First-principles data

When one impact of a neutral 25 eV Ar atom on clean monoclinic HfO2(-111) surface (incidence angle 75° to the normal, impact parameters 1.67 Å (Hf, 0.9 Å below the top) and 1.94 Å (O, 0.4 Å below the top), 0 K) is calculated with r2SCAN molecular dynamics (remark: the total energy wasn't well conserved; the error in the total energy is over a tenth of the energy lost; one trajectory, not a mean), the final KE of the retained atoms (t = 235 fs) is 0.97 eV, the final potential energy gain after 235 fs is 0.79 eV and the accumulated damping loss E_damp to the surrounding solid at the last time step (t = 235 fs) is 0.30 eV. When a Zn atom (neighbours O at 1.85, 1.90 and 1.91 Å; nearest metal Zn at 3.03 Å) in amorphous InZnO_x (In/Zn = 1/2) (pristine structure from quench run 7) is calculated with LAK ΔSCF on r2SCAN geometries (remark: not checked against measurements; a learned potential made the glass), the ΔBE(Zn 2p) relative to the Zn mean in the defect-free film is 0.41 eV.